Computed values

SiHCl3* → SiHCl2* + Cl* reaction on CO-precovered (6.2 CO/nm²) RuSi(110) of CsCl type with Ru/Si termination, A = 0.97 nm²
functional: RPBE//rev-vdW-DF2
remark: DFT didn't follow the whole path; the reactant is unbound in this method, so this means little
activation barrier from the adsorbed reactant: 2.09 eV

a shorted capacitor of polar (Pca21) Hf0.5Zr0.5O2 (001) between Ti-ended TiN(111) electrodes, 8 cation planes thick, ordered alloy, rock-salt TiN strained to fit the film, abrupt single-domain model, polarization counted from cubic fluorite, with Zr in place of all the outermost cations at its top interface
functional: r2SCAN+rVV10
remark: not checked against measurements
energy difference between the polarities (polarized up minus down): 0.07 J/m²
voltage on the top electrode that makes both polarities equally stable (to first order): -0.07 V

F-covered AlN(10-10) at a coverage of 8.6 F atoms/nm², starting from the clean surface, cell area 0.93 nm²
functional: r2SCAN+rVV10
remark: a rebuilt layer, which a real surface needn't reach
number of broken back bonds in the cell: 7

hydroxylated (101) face of α-cristobalite SiO2 with 4.9 OH nm⁻² present as single silanols, band of the Si-O stretch of O bonded to Hf and Si (mixed with the Hf-O stretch of O bonded to Hf and Si; one mode per cell) at the reacting site before the step O-HfI3* + H2S → O-HfI2(SH)* + HI (earlier: HfI4 binds at O-H and loses I as HI), simulation cell of 1.6 nm²
functional: r2SCAN+rVV10
remark: not checked against measurements
infrared intensity (per cell, field normal to the surface): 420 km/mol